Crystal; Symmetry; System; Functional; Remark; Result
CdSSe (Se fraction 0.625)–Hg0.375Mg0.625S0.6875Te0.3125 heterointerface, strained to InP (001); -; -; HSE06 + spin-orbit coupling; -; "electron barrier from the first layer into the second 0.256 eV; hole barrier from the first layer into the second -0.413 eV; calculated first layer's gap 1.55 eV; calculated second layer's gap 1.39 eV"
Tl2ZrO3; P21/m; partner: Al(111), face: (1 0 0); DFT (r2SCAN); -; "work of adhesion to Al(111) by r2SCAN 0.11 J/m²; wetting ratio with Al(111) by r2SCAN 0.061; energy of the interface with Al(111) by r2SCAN 0.88 J/m²"
NdB6(111) (Pm-3m)/Ru5Si3(100) (Pbam); -; -; r2SCAN+rVV10; -; "work of separation 3.18 J/m²; shortest distance across 2.02 Å; contact potential -0.520 eV"
Pm-3m SmRh(100) on C2/m Zn2V2O7(111); -; -; r2SCAN+rVV10; this method failed a lab check: work of separation; work of separation 3.19 J/m²
YB2(10-11) (P6/mmm)/Na2HgO2(001) (I4/mmm), lattice match 2; -; -; r2SCAN+rVV10; this method failed a lab check: work of separation; work of separation 1.81 J/m²
Mo2C(101) (Pbcn)/LuVO4(100) (I4_1/amd); -; -; r2SCAN+rVV10; this method failed a lab check: work of separation; work of separation 1.66 J/m²
SrHf0.75Ti0.25O3/Ba0.5Sr0.5ZrO3 on SrHf0.75Ti0.25O3(001); -; -; a dielectric-dependent hybrid + spin-orbit coupling; this method failed a lab check: barrier for electrons; electron barrier from the first layer into the second 0.577 eV
AgCuInGaTe4; #82; -; DFT (r2SCAN); -; "strain at the best match to Ge(001) that keeps its symmetry 9.8 %; smallest cell that fits Ge(001) within 2% 80 Å²; strain at the best simple match to Ge(001) that keeps its symmetry 9.84 %; strain at the best simple match to Ge(001) 9.8 %"
LaCuOS(001) (P4/nmm) grown on BaZrN2(001) (P4/nmm), lattice match 2; -; -; r2SCAN+rVV10 with HSE06 band edges; -; "valence offset (film less substrate) -0.235 eV; conduction offset (film less substrate) 0.638 eV"
Fm-3m NaCl(100) on F-43m GaAs(110), fit 2; -; -; r2SCAN+rVV10; -; "work of separation 0.278 J/m²; shortest distance across 2.67 Å; interface dipole -1.26 eV"
In0.625Ga0.375P/In0.375Ga0.625P on GaAs(001); -; -; HSE06 + spin-orbit coupling; -; "electron barrier from the first layer into the second 0.184 eV; hole barrier from the first layer into the second 0.0220 eV; calculated first layer's gap 1.75 eV; calculated second layer's gap 1.95 eV"
monolayer ZrSe2 on Ti(0001); -; -; r2SCAN+rVV10; the sheet didn't stay whole; "unrelaxed work of separation 2.91 J/m²; spacing 1.95 Å; work function of the contact 4.68 eV; change of vacuum level on adding the sheet 0.268 eV"
BP(110) (F-43m) grown on SrHfO3(001) (Pnma); -; -; r2SCAN+rVV10 with HSE06 band edges; -; "valence offset (film less substrate) 3.29 eV; conduction offset (film less substrate) -0.503 eV"
TiSi(110) (Pnma)/Nb3Pt(110) (Pm-3n), lattice match 2; -; -; r2SCAN+rVV10; -; "work of separation 5.01 J/m²; shortest distance across 2.35 Å; contact potential -0.486 eV"
LaScO3–Ba0.5Sr0.5Hf0.25Sn0.75O3 heterointerface, strained to Ba0.5Sr0.5Hf0.25Sn0.75O3 (001); -; -; a dielectric-dependent hybrid + spin-orbit coupling; this method failed a lab check: barrier for electrons; electron barrier from the first layer into the second -1.74 eV
TiN(001)/LiNbO3(11−20) stack; -; -; r2SCAN+rVV10 with HSE06 band edges; -; electron barrier 0.861 eV